DFT results

Compound  Space group  System  Theory  Remark  Result
orthorhombic TiSi2  Fddd  unsupported (010) film with a thickness of 0.62 nm, made, with a the shortest axis and c the longest, 9 atomic layers, both faces Si-terminated and cut 0.72 Å above the next Ti layer, with 4.9 N atoms/nm² adsorbed in an ordered layer on the top face  DFT (r2SCAN)  partly reconstructed from the ideal cut  relaxed interlayer spacing (layers 1 and 2 from the top) 0.796 Å; relaxed interlayer spacing (layers 2 and 3 from the top) 0.846 Å; relaxed interlayer spacing (layers 3 and 4 from the top) 0.513 Å
BP (space group F-43m) doped with Ge to 1.3×10²¹ cm⁻³ (3.12% substitution of B)  -  periodic array of neutral dopants, at the undoped r2SCAN lattice, no spin-orbit coupling  TASK on r2SCAN geometries  the same calculation in HSE06 missed its lab check  theoretical change in the band gap on doping (between the host-like band edges) -0.102 eV
bare θ-TaN(0001), ending in Ta  -  C atom (in C4H12NSi; bonded to 3 H and N; one of 2 alike) of reacted SiMe3(NMe2) (split into C4H12NSi (on Ta), CH2 (on Ta) and H (on Ta)), coverage 1.12 per nm²  r2SCAN ΔSCF on r2SCAN+rVV10 geometries  its lab check passed, but had no case like this; the surface is metastable, as it has a lower form; other products may be lower  core-level C 1s binding energy (from the Fermi level, calibrated to one measured line) 285.62 eV
Ti_i in amorphous Si4O5N2  -  charge 0, mean over cells' lowest sites  DD-PBE0 on r2SCAN geometries  not checked against measurements; a learned potential made the glass  solution energy (against a free Ti atom) -3.67 eV
4H-SiC  -  C–S defect pair (CSi–SC), 4H polytype, charge +1, spin 1/2, on the hexagonal site of C and the quasi-cubic site of Si, about Cs symmetry, nucleus: Si with 4 C at 1.87 to 1.95 Å, 3.06 Å from the atom with the most spin, mean of 2 alike  DD-PBE0 on HSE06 geometries  -  net spin on the atom (in its Voronoi cell) 0.016 electrons
amorphous Si3N4 with 4.3 NH2/nm² and 4.3 NH/nm²  -  band of the antisymmetric N-H stretch of NH2 bonded to Si (the higher in wavenumber of 2 such; one mode per cell) at the reacting site after the step N-H* + SiMe3(NMe2) → N-SiMe3* + HNMe2, 1.2 nm² cell  r2SCAN+rVV10  such values missed their lab check in r2SCAN+rVV10; one small patch, and a learned potential made the glass; the product may have lower forms  harmonic wavenumber 3590 cm-1; anharmonic wavenumber (Morse estimate) 3433 cm-1; harmonic wavenumber with D in place of H 2644 cm-1
cubic Y2O3  Ia-3  Al–Ca defect pair (AlY–CaY), charge -1, on the Y site with 6 O at 2.25 to 2.33 Å, atom: Al with 4 O at 1.85 to 1.88 Å, part of the defect  r2SCAN ΔSCF  such values missed their lab check, which had only other elements  core-level Al 2p binding-energy shift (relative to Al on Y's site at charge 0) -0.39 eV; initial-state part of the Al 2p shift (relative to Al on Y's site at charge 0) -0.41 eV; final-state (screening) part of the Al 2p shift (relative to Al on Y's site at charge 0) 0.02 eV
lone Zn adatom at a square-microfaceted A step on Au(111)  -  -  RPBE  the same calculation in r2SCAN+rVV10 missed its lab check on barriers  hopping barrier on the upper terrace 0.088 eV; hopping barrier along the step's foot 0.458 eV; barrier for descending the step by a hop, from its upper edge 0.087 eV; Ehrlich-Schwoebel barrier by a hop (descent saddle less terrace saddle) -0.122 eV; barrier for descending the step by exchange, from its upper edge 0.060 eV; Ehrlich-Schwoebel barrier by exchange (descent saddle less terrace saddle) -0.149 eV
layered hexagonal AlN co-doped with 16.7 cat% Be and 16.7 cat% Zr, held flat  -  stress-free, one quasi-random Al32Be8Zr8N48 cell  DFT (LDA)  not checked against measurements  lattice constant a 3.296 Å; lattice constant c 4.284 Å
α-cristobalite SiO2(101) slab with single (Q3) silanols at a coverage of 4.9 nm⁻²  -  O atom (in C5H15N2O3Sn; bonded to 2 O) of the adsorbed product of the step O-SnMe(NMe2)2* + O3 → O-Sn(NMe2)2(OOOMe)* (earlier: SnMe(NMe2)3 binds at O-H and loses NMe2 as HNMe2), coverage 0.61 per nm²  HSE06 ΔSCF on r2SCAN+rVV10 geometries  not checked against measurements; the product may have lower forms; less sure, as electrons probably drifted into a level that the hole pulls down  core-level O 1s binding-energy shift (relative to O bonded to 2 O in gaseous O3) -6.76 eV
W/a-Al2O3/W junction with (110)-oriented electrodes  -  W atom (bonded to 2 Al at 2.56 to 2.61 Å and 10 W at 2.64 to 3.25 Å; in the electrode's outer plane) in a stack  r2SCAN ΔSCF  atoms' shifts narrowly missed their lab check; one small model of the interface; the stack has a lower, rebuilt form  core-level W 4f7/2 binding energy (from the Fermi level, calibrated to one measured line) 30.45 eV; core-level W 4f binding-energy shift (relative to the mean line inside the electrode) -0.65 eV
cubic ZrC  Fm-3m  Sn dopant on a C site (SnC), rich limits set by the pure elements or spontaneous vacancies, ignoring other compounds  DFT (r2SCAN)  not checked against measurements  solution energy (Zr-rich, Sn from bulk Sn) 4.69 eV; solution energy (C-rich, Sn from bulk Sn) 5.83 eV